HSE06 with spin–orbit coupling predicts that free holes in tellurium(IV) oxide in P-1 has an absolute Seebeck coefficient S(T = 900 K) at doping level N = 1e+18 cm⁻³ of 777 μV K⁻¹, an absolute Seebeck coefficient S(T = 900 K) at doping level N = 1e+19 cm⁻³ of 579 μV K⁻¹, an absolute Seebeck coefficient S(T = 900 K) at doping level N = 1e+20 cm⁻³ of 380 μV K⁻¹ and an absolute Seebeck coefficient S(T = 900 K) at doping level N = 1e+21 cm⁻³ of 177 μV K⁻¹.